* ordered TiNiGe₀.₅Si₀.₅ (space group P2₁/m): PBEsol average volume per atom 13 A^3/atom
* ruthenium diselenide (space group Pa3̄), Ta replacing Ru, 1 in 8: PBEsol (remark: doubtful: the moment doesn't fit the electron count, so bands are partly filled on this k-mesh) M_tot per cell 1.157 μB, largest local magnetic moment (spin contribution) 0.382 μB
* lutetium tantalate (space group P2/c), (0 0 1) facet, 7.9 Å film: PBE surface energy σ 1.4 J/m^2
* ordered In₀.₇₅Ga₀.₂₅Se (space group Cm): PBE+D4 calculated band gap Eg 0.3 eV
* Mo2 Se8 Ti1 W1 (space group P6̄m2), neutral Se vacancy defect (site 4 of 4), 36-atom cell: GFN1-xTB (tight binding) average DOS within approximately ±0.4 eV of the Fermi level 0.340 states/eV per atom
* Ge1 Si2 (space group P3m1), Mg replacing Si (next to 4 Si), 1 in 16: PBEsol calculated energy gap between occupied and unoccupied states 0.000 eV
* Cd3 Mg3 S1 Se5 (space group P31m): MACE-MPA-0 (machine-learned potential) isotropic shear modulus μ (Hill approximation) 15.50 GPa, Hill-averaged Young's modulus 41.58 GPa, highest Γ-point phonon frequency of the simulation cell 284.1 cm^-1, MgCdS₂–MgCdSe₂ mixing energy (P3m1 endmembers as reference) 1.451 meV per atom, Poisson's ratio (Hill) 0.341, longitudinal acoustic velocity (polycrystalline average) 3.950 km s⁻¹
* ordered Hf₀.₇₅Zr₀.₂₅S₂ (space group P3̄m1), neutral interstitial H, 36-atom cell, from the pure elements: PET-OMat-S (machine-learned potential) (remark: doubtful: it includes the strain energy of another functional's geometry) energy of formation 0.7 eV
* B1 lithium bromide, (0 0 1) facet, 13.5 Å film: revPBE+D3(BJ) surface energy σ 0.4 J/m^2
* As1 Ga3 P1 Sb1 (space group P3m1): PBEsol cell parameter a 4.056 angstrom, cell parameter along the c axis 9.969 angstrom
* Al2 Ga1 N3 (space group P2), O replacing N (next to 2 Al and 2 Ga), 1 in 12: r²SCAN energy of substitution -0.3 eV
* SrMn2O4 (space group C2/c), neutral O vacancy (site 2 of 2), 28-atom cell: r²SCAN M_tot per cell 0.000 μB, largest local magnetic moment (spin contribution) 3.477 μB
* N3 Nb2 Ti1 (space group Cmcm): PBEsol formation energy -1.5 eV per atom
* Ca6AuMg (space group C2/m): PBEsol formation energy -0.2 eV per atom
* ordered Pb₂ZnSe₀.₅Te₂.₅ (space group Pm): PBE cell parameter a 7.768 angstrom, b lattice parameter 4.457 angstrom, cell parameter along the c axis 12.30 angstrom, ∠(a, c) of the conventional cell 104.1 °
* InAlO3 (space group R3m), (11-20) surface, 8.1 Å film: r²SCAN ionization potential 6.7 eV
* Sc3AlN4 (space group R-3m), (11-20) surface, 7.7 Å film: r2SCAN+D3(BJ)-ATM electron affinity (EA) 2.9 eV
* barium disilicide (space group P6/mmm), Y replacing Ba, 1 in 12: PBE (remark: doubtful: it includes the strain energy of another functional's geometry) energy of substitution 0.2 eV
* W2Re (space group Fmmm), (001) surface, 13.2 Å film: revPBE vacuum work function 4.5 eV
* MgSiP2 (space group Pna21), (010) surface, 12.1 Å film: LDA (remark: doubtful: it includes the strain energy of another functional's geometry) surface energy σ 0.9 J/m^2
* diamond-cubic germanium, N substitutional, 1 in 32: GFN1-xTB (tight binding) average DOS within approximately ±0.4 eV of the Fermi level 0.128 states/eV per atom
* I-copper tungsten sulfide, atomically thin sheet, 3 layers: HSE06 calculated lowest direct bandgap 2.789 eV
* tantala (space group Pmmn), (0 1 0) facet, 6.5 Å film: HSE06@PBE ionization potential 6.8 eV
* rock-salt zinc oxide, neutral Zn vacancy defect, 32-atom cell: LDA (remark: doubtful: the moment doesn't fit the electron count, so bands are partly filled on this k-mesh) M_tot per cell 1.01 μB, largest local magnetic moment (spin contribution) 0.068 μB
* C2 O6 Si1 (space group C222): PBEsol (remark: doubtful) electron band mass 0.62 m_e
* Mo1 Re1 S8 W2 (space group Pm), atomically thin sheet, 1 layer: r2SCAN+D3(BJ) calculated band gap Eg 0.0 eV
* Al1 Ga3 In2 N6 (space group P31m): SevenNet-l3i5 (machine-learned potential) formation energy -0.4 eV per atom
* ordered Sn₁.₅GeSi₀.₅N₄ (space group Pm), C replacing N (site 8 of 8), 6.25% C: PW91 M_tot per cell 1 μB, largest local magnetic moment (spin contribution) 0.563 μB
* Br1 N1 Nb1 (space group P3m1): LDA formation energy -1.0 eV per atom
* C3 Ta2 Zr1 (space group P3̄m1), (101̄0) facet, 8.4 Å film: PET-MAD-S 1.6 (machine-learned potential) surface energy σ 3.9 J/m^2
* S1 Se1 W1 (space group R3m), atomically thin sheet, 4 layers: MACE-MPA-0+D3(BJ) (machine-learned potential) energy of cleavage 0.5 J/m^2
* alpha-tin monoxide, Sb replacing Sn, 6.25% Sb: LDA average DOS within approximately ±0.4 eV of the Fermi level 0.066 states/eV per atom